Q: What does r²SCAN give for Sr3BaO4 (Pm-3m, no. 221)?
A: The net magnetic moment is 0.00 μB/atom.